{"formula": "LiI", "sg": "P-3m1", "case": "-1% uniaxial strain along [1-100]", "xc": "vdW-DF2", "energy relative to the unstrained cell [meV/atom]": 0.158, "uniaxial stress, positive in tension [GPa]": -0.136}
{"formula": "SrLa2HfO6", "sg": "R3", "xc": "MACE-MPA-0 (machine-learned potential)", "shear modulus (Hill average) [GPa]": 47.56, "Young's modulus (Hill average) [GPa]": 124.2, "elastic constant C11 [GPa]": 205.7, "elastic constant C12 [GPa]": 106.1, "elastic constant C13 [GPa]": 63.67, "elastic constant C33 [GPa]": 128.8}
{"formula": "chalcopyrite CuGaTe2", "sg": "I-42d", "case": "+3% uniaxial strain along [110], other dimensions held", "experiment": "unstrained CuGaTe2 (chalcopyrite, I-42d): band gap 1.24 eV (direct)", "xc": "MGGAC", "computed band gap [eV]": 1.30}
{"formula": "CaMg2NP", "sg": "P4/mmm", "xc": "PBEsol", "elastic constant C33 [GPa]": 179.0, "elastic constant C44 [GPa]": 59.21, "median energy of the optical transitions [eV]": 3.248, "Poisson's ratio (Hill average)": 0.175, "longitudinal speed of sound in a polycrystal [km/s]": 8.116, "transverse speed of sound in a polycrystal [km/s]": 5.095}
{"formula": "AuIrO2", "sg": "P6_3/mmc", "xc": "PBEsol", "shear modulus (Hill average) [GPa]": 45.10, "Young's modulus (Hill average) [GPa]": 125.8, "elastic constant C11 [GPa]": 265.0, "elastic constant C12 [GPa]": 139.5, "elastic constant C13 [GPa]": 171.0}
{"formula": "Cr2ZnB", "sg": "P63/mmc", "xc": "HSE06", "bulk modulus [GPa]": 175}
{"formula": "ScZr3", "sg": "P-6m2", "xc": "r2SCAN+SOC", "volume [Å³/atom]": 23.7}
{"formula": "ordered BiSbS1.5Se1.5", "sg": "R3m", "xc": "PET-OMAD-S+D3(BJ) (machine-learned potential)", "elastic constant C44 [GPa]": 35.39, "Poisson's ratio (Hill average)": 0.271}